Task: estimate the r²SCAN result for an O atom (bonded to 2 In and 2 Zn at 1.96 to 2.20 Å) in amorphous InGaZnO4 cooled from the melt at 270 K/ps (defect-free, quenched sample 6) (remark: such values missed their lab check; a learned potential made the glass).
Answer: ¹⁷O quadrupole coupling constant (C_Q) 3.43 MHz and η (EFG) 0.75